r2SCAN meta-GGA gives tetragonal InAsO4 in I41/a, no. 88 a second-order elastic constant C11 of 314 GPa, a second-order elastic constant C12 of 150 GPa, a second-order elastic constant C13 of 115 GPa, a second-order elastic constant C33 of 169 GPa, a second-order elastic constant C44 of 42.7 GPa and a second-order elastic constant C66 of 79.1 GPa.
r2SCAN meta-GGA predicts that monoclinic Na4Ga2S5 in P21/c, no. 14 has a second-order elastic constant C44 of 18.3 GPa, a second-order elastic constant C55 of 19.8 GPa, a second-order elastic constant C66 of 20.7 GPa, a second-order elastic constant C15 of 5.5 GPa, a second-order elastic constant C25 of 2.6 GPa and a second-order elastic constant C35 of 5.1 GPa.
r2SCAN+rVV10 gives Ba5SrTe6 in C2/m a second-order elastic constant C44 of 27.8 GPa, a second-order elastic constant C55 of 27.9 GPa, a second-order elastic constant C66 of 20.1 GPa, a second-order elastic constant C15 of -11.0 GPa, a second-order elastic constant C25 of 11.0 GPa and a second-order elastic constant C35 of 0.0 GPa.
r2SCAN meta-GGA predicts that monoclinic CuMnScSe3 in P21/m, no. 11 (remark: elastically unstable) has a second-order elastic constant C44 of 11.0 GPa, a second-order elastic constant C55 of 30.9 GPa, a second-order elastic constant C66 of -0.7 GPa, a second-order elastic constant C15 of -0.8 GPa, a second-order elastic constant C25 of -0.2 GPa and a second-order elastic constant C35 of -1.4 GPa.
r2SCAN meta-GGA predicts that monoclinic Ca2Ir2ZnGa3 in Cm, no. 8 has a second-order elastic constant C11 of 83.1 GPa, a second-order elastic constant C12 of 29.3 GPa, a second-order elastic constant C13 of 25.5 GPa, a second-order elastic constant C22 of 113 GPa, a second-order elastic constant C23 of 81.3 GPa and a second-order elastic constant C33 of 91.5 GPa.
r2SCAN meta-GGA predicts that Sc6GeAs3S2 in C2/m has a second-order elastic constant C44 of 83.2 GPa, a second-order elastic constant C55 of 56.4 GPa, a second-order elastic constant C66 of 52.4 GPa, a second-order elastic constant C15 of 15.4 GPa, a second-order elastic constant C25 of -8.7 GPa and a second-order elastic constant C35 of -5.1 GPa.
r2SCAN+U gives monoclinic Cs2U3TaO12 in C2/m, no. 12 a second-order elastic constant C11 of 177 GPa, a second-order elastic constant C12 of 50.9 GPa, a second-order elastic constant C13 of 48.8 GPa, a second-order elastic constant C22 of 149 GPa, a second-order elastic constant C23 of 47.8 GPa and a second-order elastic constant C33 of 140 GPa.
r2SCAN meta-GGA gives orthorhombic Sr3MoN4 in Pmn21, no. 31 a second-order elastic constant C11 of 110 GPa, a second-order elastic constant C12 of 83.0 GPa, a second-order elastic constant C13 of 62.6 GPa, a second-order elastic constant C22 of 116 GPa, a second-order elastic constant C23 of 61.4 GPa and a second-order elastic constant C33 of 77.9 GPa.
r2SCAN+rVV10 predicts that hexagonal Cs3Nb2Br9 in P63/mmc, no. 194 has a second-order elastic constant C11 of 29.0 GPa, a second-order elastic constant C12 of 10.9 GPa, a second-order elastic constant C13 of 8.3 GPa, a second-order elastic constant C33 of 33.0 GPa and a second-order elastic constant C44 of 8.4 GPa.
r2SCAN+rVV10 predicts that orthorhombic LaY3Sb4 in Cmmm, no. 65 has a second-order elastic constant C11 of 111 GPa, a second-order elastic constant C12 of 18.0 GPa, a second-order elastic constant C13 of 60.0 GPa, a second-order elastic constant C22 of 154 GPa, a second-order elastic constant C23 of 17.9 GPa and a second-order elastic constant C33 of 111 GPa.
r2SCAN meta-GGA predicts that tetragonal BaTeO4 in I41/a, no. 88 has a second-order elastic constant C11 of 101 GPa, a second-order elastic constant C12 of 59.4 GPa, a second-order elastic constant C13 of 42.1 GPa, a second-order elastic constant C33 of 83.0 GPa, a second-order elastic constant C44 of 27.4 GPa and a second-order elastic constant C66 of 38.3 GPa.
r2SCAN meta-GGA predicts that tetragonal ScAg8Al4 in I4/mmm, no. 139 has a second-order elastic constant C11 of 190 GPa, a second-order elastic constant C12 of 66.5 GPa, a second-order elastic constant C13 of 61.4 GPa, a second-order elastic constant C33 of 163 GPa, a second-order elastic constant C44 of 26.4 GPa and a second-order elastic constant C66 of 32.6 GPa.